First-principles data

Q: What does PBEsol give for Li substituting for Ni in Ni3Si in Pm-3m (1 in 24)?
A: The substitution energy E_sub is 0.39 eV.

Q: What does LDA give for GaAlNAs in P222_1, #17?
A: The electronic DOS in a window of about ±0.4 eV centered on the Fermi energy is 0.168 states/eV per atom.

Task: estimate the PBEsol result for the (100) face of CaIrFeGe2 (calcium iridium iron germanide) in I-4m2, #119 (8.1 Å thick film).
Answer: E_surf 1.57 J m-2

Task: estimate the r²SCAN+rVV10 result for the V_Y⁰ defect in YSeF in P4/nmm, #129 (vs. pure elements, 24 atoms/cell).
Answer: defect formation enthalpy ΔH_f 8.72 eV

Q: What does r²SCAN give for a slab cut parallel to the (100) plane of Rh-Pt compound RhPt5 (~10 Å thick, outermost Pt replaced by Ni)?
A: The electronic DOS in a window of about ±0.2 eV centered on the Fermi energy is 1.028 states/eV per atom, the DOS spin polarization near E_F is -36.90 % and the largest single-site spin moment (m_max) is 1.221 Bohr magnetons.

Task: estimate the r²SCAN result for the K_Sr defect (15-fold site) in Sr-Cu-Al compound Sr3Cu4Al2 in C2/m, #12 (1 out of 9).
Answer: cell parameter a 11.29 Å, lattice constant b 4.345 Å, c 8.649 Å, average bond length at the dopant site (15 nearest neighbors) 3.573 Å and change in average atomic volume 0.917 %

Q: What does rev-vdW-DF2 give for InAlGaSe3 in Cm?
A: The hole effective mass (harmonic mean over directions) is 2.084 m0 and the mixing enthalpy with respect to C2/m InGa2Se3 and C2/m InAl2Se3 is -3.689 meV/atom.

Task: estimate the HSE06 result for the (010) face of Pd-In compound PdIn2 in Fddd, #70 (9.8 Å thick film) (remark: doubtful: it includes the strain energy of another functional's geometry).
Answer: E_surf 0.77 J m-2

Q: What does HSE06 give for the (110) face of La-Sc-Zn compound LaScZn2 in P4/mmm, #123 (7.3 Å thick film)?
A: The E_vac − E_F is 3.37 eV.

Q: What does PBEsol give for the V_Ru⁰ defect in Ru-Co-Al compound RuCo2Al3 in P4/mmm, #123 (24 atoms/cell)?
A: The electronic DOS in a window of about ±0.4 eV centered on the Fermi energy is 0.477 states/eV per atom.

Q: What does HSE06 give for the V_Sr⁰ defect in Sr-Ir-Zn-Sn compound Sr2Ir4ZnSn3 in P-4m2, #115 (30 atoms/cell)?
A: The electronic DOS in a window of about ±0.4 eV centered on the Fermi energy is 0.316 states/eV per atom.

Q: What does PBEsol give for the Al_Zn defect in PbSn2ZnS4 (lead tin zinc sulfide) in P1, #1 (1 out of 4)?
A: The substitution energy E_sub is -0.29 eV.

Q: What does optB88-vdW give for a (100) film of AuGeTe4 (about 10 Å thick (on the ordered crystal's own axes), with Se for the outermost Te)?
A: The E_vac − E_F is 5.59 eV.

Task: estimate the r²SCAN result for Ba3CaRu2O9 (barium calcium ruthenium oxide) in P-3m1, #164.
Answer: cell parameter a 5.787 Å and c 7.121 Å

Q: What does r²SCAN give for the (010) face of Pt-Pd compound Pt5Pd4 in Immm, #71 (8.3 Å thick film)?
A: The theoretical electronic band gap is 0.00 eV.

Task: estimate the r²SCAN result for the Pb_Sc defect in Sc2CdSe4 (scandium cadmium selenide) in I4_1/amd, #141 (1 out of 8).
Answer: substitution energy E_sub 4.43 eV

Q: What does SevenNet-l3i5 (machine-learned potential) give for SrCO3 in P2_1/m, #11?
A: The heat of formation is -2.30 eV per atom.
Experiment gives SrCO3 (Pnma) a formation enthalpy of -1220.1 kJ/mol (298 K).

Q: What does AM05 give for Zn6S5Se in C222, #21?
A: The heat of formation is -0.71 eV per atom.

Q: What does r²SCAN+SOC give for the Si_C defect in Y6In2C (yttrium indium carbide) in Fm-3m, #225 (1 out of 4) (remark: doubtful: it includes the strain energy of another functional's geometry)?
A: The substitution energy E_sub is 1.82 eV.

Q: What does r²SCAN+rVV10 give for the F_O defect (site 2 of 4) in FeNbO4 (iron niobium oxide) in C2/m, #12 (1 out of 24) (remark: not the ground state; doubtful: it includes the strain energy of another functional's geometry)?
A: The substitution energy E_sub is -0.81 eV.

Task: estimate the r²SCAN result for P substituting for O (3-fold site) in Pb3O4 in Pbam (1 in 16).
Answer: substitution energy E_sub 4.17 eV

Q: What does PET-MAD-S 1.6 (machine-learned potential) give for the V_Zn⁰ defect (site 2 of 3) in Ba2Au3Zn4Ge (barium gold zinc germanide) in P-4m2, #115 (vs. pure elements, 30 atoms/cell)?
A: The defect formation enthalpy ΔH_f is 0.74 eV.

Task: estimate the rMS-RPBEl result for the V_Fr⁰ defect in FrLuO2 (francium lutetium oxide) in P6_3/mmc, #194 (32 atoms/cell) (remark: doubtful: the moment doesn't fit the electron count, so bands are partly filled on this k-mesh).
Answer: total spin moment per cell 0.890 Bohr magnetons and largest single-site spin moment (m_max) 0.055 Bohr magnetons

Task: estimate the r²SCAN result for the (110) surface of Ti2W in I4/mmm (11.3 Å film).
Answer: electronic DOS in a window of about ±0.2 eV centered on the Fermi energy 1.570 states/eV per atom